An In atom (bonded to 6 O; 3.87 Å from the defect) at an O vacancy holding one H (charge -1; as H on metal; the missing O was bonded to 2 In and 2 Ga; nearest metals In at 1.6 Å, In at 2.0 Å, Ga at 2.2 Å, Ga at 3.0 Å and Ga at 3.3 Å) in a-InGaO (In:Ga = 2:1) was studied in r²SCAN (remark: such values missed their lab check, which had only other elements; a learned potential made the glass; it may ionize in a larger cell; metals trap two of the electrons, and in HSE06 such forms are almost never as stable as charge +1; includes a lasting rearrangement of the glass), where its quadrupole coupling C_Q of ¹¹⁵In equals 216 MHz and its field-gradient asymmetry η equals 0.17.

An In atom (bonded to 6 O at 2.14 to 2.29 Å) in a-InZnO (In:Zn = 5:1) (defect-free, quenched sample 7) was studied in LAK on r2SCAN geometries (remark: such values missed their lab check, which had only other elements; a learned potential made the glass), where its quadrupole coupling C_Q of ¹¹⁵In equals 150 MHz.